Simulation summary

PBE0 predicts that La3Au3As2PH3 in R3 (remark: doubtful: it includes the strain energy of another functional's geometry) has an alloy formation enthalpy from the P3m1 parent compounds LaAuAsH and LaAuPH of -2.286 meV per atom.